Simulation summary

Task: estimate the ωB97M(2)//PBE0-D3(BJ) result for the gas-phase reaction Al(C2H5)2(hfac) → AlH(C2H5)(hfac) + C2H4 (hfac: hexafluoroacetylacetonate) (remark: the same calculation in ωB97M-V missed its lab check on main-group barriers).
Answer: activation enthalpy of an individual reaction step at 298 K 222.1 kJ mol⁻¹

Q: What does ωB97M-V//ωB97X-D3(BJ) give for the homogeneous gas-phase protolytic reaction between GeH4 and N2H4 producing GeH3NHNH2 and H2 (remark: this method missed its lab check on activation energies)?
A: The enthalpy of activation at 298 K (singlet pathway, from separated reactants) is 195.2 kJ mol⁻¹.